{"formula": "amorphous indium gallium zinc oxide with an atomic ratio of In:Ga:Zn = 2:3:1", "case": "In atom (bonded to 5 O; 3.58 Å from the defect) at an O vacancy holding one H (charge -1; as H on metal; the missing O was bonded to 2 In, 1 Ga and 1 Zn; nearest metals In at 2.1 Å, Zn at 2.1 Å, Ga at 2.3 Å, In at 2.9 Å and Ga at 3.4 Å)", "xc": "DFT-r2SCAN", "remark": "not checked against measurements; a learned potential made the glass; it may ionize in a larger cell; metals trap two of the electrons, and in HSE06 such forms are almost never as stable as charge +1; without the cell's charged background, about 0.2 eV higher per unit of positive charge; with the core hole its sign may differ", "initial-state In 1s core-level binding energy shift relative to the In average in the defect-free film [eV]": 0.27, "initial-state In 1s core-level binding energy shift relative to the same atom in the defect-free structure [eV]": 0.34}